Calculated properties

Compound  System  Theory  Remark  Si-I bond length in the transition state (breaking bond) [Å]  ν‡ (magnitude of the imaginary frequency, fixed slab) [1/cm]  Q_ads^TS (Bader, net) [e]  ZPVE correction to the forward barrier height [eV]
SiH2I2* → SiH2I* + I* on Ru/Si-terminated RuSi(110) (CsCl-type) with 5.1 I per nm² already adsorbed  lateral cell area: 0.97 nm²  rev-vdW-DF2  the barrier may be too low, as DFT didn't follow the whole path  3.10  74  -0.17  -0.06